{"compound": "CuCrTeO6", "space_group": "P42nm", "method": "r²SCAN+U", "E_f [eV atom⁻¹]": -1.4}
{"compound": "V2Cu3Sb4", "space_group": "P63/mmc", "system": "spin-unpolarized", "method": "r²SCAN", "E_f [eV atom⁻¹]": -0.1}
{"compound": "LiNiSnO4", "space_group": "Imma", "method": "r²SCANh", "E_f [eV atom⁻¹]": -1.7}
{"compound": "La4NiSi5O18", "space_group": "Pm", "method": "r²SCAN", "E_f [eV atom⁻¹]": -3.0}
{"compound": "AgGaGe2Se6", "space_group": "Cc", "method": "r²SCAN", "E_f [eV atom⁻¹]": -0.4}
{"compound": "Ba3YMg8(PO4)8", "space_group": "P-3", "method": "r²SCAN0", "E_f [eV atom⁻¹]": -3.0}
{"compound": "BiScO4", "space_group": "P2/c", "method": "HSE06+D3", "E_f [eV atom⁻¹]": -2.1}
{"compound": "Ta7Al14C18", "space_group": "P1", "system": "spin-unpolarized", "method": "r²SCAN", "E_f [eV atom⁻¹]": -0.3}
{"compound": "AlTi8Nb8Sb7O48", "space_group": "P1", "method": "r²SCANh", "E_f [eV atom⁻¹]": -2.7}
{"compound": "Sc2CBi", "space_group": "P63/mmc", "method": "GGA-PBEsol", "E_f [eV atom⁻¹]": -0.7}
{"compound": "LaC", "space_group": "I4/mmm", "method": "r²SCAN", "E_f [eV atom⁻¹]": 0.2}
{"compound": "Ag2HgSnSe4", "space_group": "I-4", "method": "r²SCAN+rVV10", "E_f [eV atom⁻¹]": -0.3}